Computed values

Calculations on an Yb_Si center (site 1 of 2) in keatite (silica) (1 in 12) with r²SCAN yield a net spin magnetisation per cell of 2 Bohr magnetons and a largest single-site spin moment (m_max) of 1.128 Bohr magnetons.
With PBEsol, we obtain for a V_As⁰ center (site 2 of 4) in Ga₂AlAs₂Sb [#6] (24-atom cell) (remark: doubtful) a net spin magnetisation per cell of 0.481 Bohr magnetons and a largest single-site spin moment (m_max) of 0.028 Bohr magnetons.
Calculations on a neutral W vacancy in MnWN2 [P63/mmc] (32-atom cell) with PBEsol (remark: doubtful) yield a net spin magnetisation per cell of 19.06 Bohr magnetons.
Calculations on a Cl_In⁰ center in MgInCl₃ [#221] (40-atom cell) with PBEsol+SOC (remark: doubtful: the moment doesn't fit the electron count, so bands are partly filled on this k-mesh) yield a net spin magnetisation per cell of 1.315 Bohr magnetons, a largest single-site spin moment (m_max) of 0.522 Bohr magnetons and a maximum absolute m_orb over all atomic sites of 0.099 Bohr magnetons.
Calculations on Na substituting for Pd (site 1 of 3) in vysotskite (PdS) [P42/m] (6.25% Na) with r²SCAN yield a net spin magnetisation per cell of 1.074 Bohr magnetons and a largest single-site spin moment (m_max) of 0.128 Bohr magnetons.
With SOGGA, we obtain for Sr substituting for Y in LaYO3 [R-3] (1 in 6) a net spin magnetisation per cell of 0.964 Bohr magnetons and a largest single-site spin moment (m_max) of 0.113 Bohr magnetons.
Calculations on a Zr_In center (site 2 of 3) in Ag₃CuIn₄Te₈ [#81] (1 in 8) with PBEsol yield a net spin magnetisation per cell of 0.926 Bohr magnetons and a largest single-site spin moment (m_max) of 0.433 Bohr magnetons.
With LDA, we obtain for a V_W⁰ center (next to 3 S and 3 Se) in W₃MoS₆Se₂ [#187] (36-atom cell) (remark: doubtful) a net spin magnetisation per cell of 0.001 Bohr magnetons.
Calculations on a Cd_Ag center in RbLiAg₂Br₄ [#23] (1 in 8) with PBEsol (remark: doubtful: the moment doesn't fit the electron count, so bands are partly filled on this k-mesh) yield a net spin magnetisation per cell of 0.778 Bohr magnetons and a largest single-site spin moment (m_max) of 0.188 Bohr magnetons.
Calculations on a V_O⁰ center (6-fold site) in Mg₆NiO₈ [#225] (60-atom cell) with r²SCAN yield a net spin magnetisation per cell of 2 Bohr magnetons and a largest single-site spin moment (m_max) of 0.517 Bohr magnetons.
With LDA, we obtain for As substituting for Se (site 2 of 4) in Mo2CrS2Se4 [P3m1] (1 in 16) (remark: doubtful) a net spin magnetisation per cell of 0.000 Bohr magnetons and a largest single-site spin moment (m_max) of 0.000 Bohr magnetons.
Calculations on a V_I⁰ center in RbGeBr₂I [#11] (30-atom cell) with LDA yield a net spin magnetisation per cell of 1 Bohr magnetons and a largest single-site spin moment (m_max) of 0.177 Bohr magnetons.